{"formula": "Al₂CuO₄ spinel", "xc": "rVV10", "E_form [eV atom⁻¹]": -2.43, "experiment": "formation enthalpy -1823 kJ/mol (298 K)"}
{"formula": "inverse spinel CoFe₂O₄", "sg": "Imma, orthorhombic", "xc": "r2SCAN+U", "total magnetic moment per atom [Bohr magnetons per atom]": 0.43, "experiment": "CoFe2O4 (inverse spinel, Fd-3m): saturation moment per atom 0.529 μB (extrapolated to 0 K)"}